Calculated properties

formula & symmetry & experiment & method & remark & result \\
\hline
La2HfSe5 & Pnma & - & a fit to the RPA's screening (on r2SCAN's bands) & - & screening parameter μ 1.29 Å⁻¹ \\
Cu$_2$O doped to 10^18 cm⁻³ with sodium, grown at 910 °C in 10^0 bar of hydrogen with the anion chemical potential a fraction 1 of the way from the anion-poor to the anion-rich limit, and subsequently annealed at 600 °C & - & - & HSE06 defect energies in mass-action equilibrium & hydrogen from H2 or its compound with the anion, whichever gives it the lower chemical potential & compensating charge density (log10 of the value in cm⁻³) 14.33 \\
GaP, doped with 10^18.95 cm⁻³ Be, grown at 1000 °C with anion share 0.45 & - & - & VASP (PBEsol) & - & log10 of the hole concentration in cm⁻³ 18.95; acceptor ionization energy 0.0392 eV; chemical potential excess over saturation -0.804 eV \\
hexagonal CaH$_2$ & - & CaH2 (Pnma): cohesive energy = 2.75 eV per atom; CaH2 (orthorhombic, Pnma): density = 1.9 g/cm³ (calculated from unit cell) & r2SCAN & - & ρ 2.10 g/cm^3; signed distance to the hull of all other phases (positive above) 61 meV/atom; E$_{coh}$ 2.86 eV/atom \\